| Compound | Space group | Case | Functional | Remark | Result |
|---|---|---|---|---|---|
| CaY2O4 | Cmcm | - | r2SCAN+D3(BJ) | - | static permittivity 26 |
| Cd2ZnSeTe2 | P3m1 | - | EV93 | - | calculated band gap 1.0 eV |
| Sn3Ge8Pb | P3m1 | - | PBEsol | - | elastic constant C44 25.11 GPa; Poisson's ratio (Hill average) 0.269; longitudinal speed of sound in a polycrystal 3.992 km/s; transverse speed of sound in a polycrystal 2.246 km/s; elastic Debye temperature 247.7 K |
| Mo2CSi | P6_3/mmc | - | PBEsol | - | lowest optical phonon at the zone centre (negative if imaginary) 82.73 cm⁻¹ |
| Ca2HgSi | Fm-3m | - | MACE-MPA-0 (machine-learned potential) | - | longitudinal speed of sound in a polycrystal 3.866 km/s; transverse speed of sound in a polycrystal 2.304 km/s; elastic Debye temperature 259.6 K |
| Y3LuB4 | Cm | - | MACE-MPA-0 (machine-learned potential) | - | volume 18 Å³ per atom |
| Ta2NbN3 | P-62c | - | PBEsol | - | bulk modulus 320 GPa |
| HgSnBiP | I212121 | - | PBEsol | - | lowest optical phonon at the zone centre (negative if imaginary) 13.62 cm⁻¹ |
| TaVB4 | P6/mmm | periodic 1/1 multilayer | r2SCAN | doubtful: two programs disagree under PBEsol | resistivity at 300 K 11 μΩ cm |
| TaCu3 | Pm-3m | - | LAK | - | volume 14 Å³ per atom |
| BeS | P4_2/mnm | - | HSE06 | - | volume 15 Å³ per atom |
| NaCu3SSe | P3m1 | - | HSE06 | - | calculated smallest direct gap 2.308 eV; hole mass (harmonic mean over directions) 0.647 m_e; shear modulus (Hill average) 5.56 GPa; Young's modulus (Hill average) 15.15 GPa; elastic constant C11 34.14 GPa; elastic constant C12 20.31 GPa |
| BaCa2O3 | Immm | - | MS1 | - | hole mass (harmonic mean over directions) 1.123 m_e |
| VCl2 | C2/m | +1.5% shear strain between [010] and [001] | r2SCAN+D3(BJ)-ATM | - | net moment 0.0 μB per atom |
| Cs2NaLiSe2 | P-4m2 | - | PBEsol | - | energy of formation -1.1 eV per atom |
| Si2CGe | P3m1 | - | LDA | - | density of states within about 0.2 eV of the Fermi level 0.229 states/eV per atom; mean Fermi velocity 5.429 10⁵ m/s |